{"formula": "SiC", "sg": "P63mc, hexagonal", "case": "vacancy-type Frank partial dislocation, polytype 4H, 1/4[0001] Burgers vector, ξ = ⟨11-20⟩, faulted plane (0001), minimum-energy core among those found, dipole supercell with 16 Å between cores", "xc": "DFT-r2SCAN", "remark": "not checked against measurements", "shortest Si-C bond length at the Si core [Å]": 1.82, "max. Si-C bond length, Si core [Å]": 2.07, "d_min(Si-Si) at the Si core [Å]": 2.26, "length of the most extended silicon–silicon bond at the silicon core [Å]": 2.51}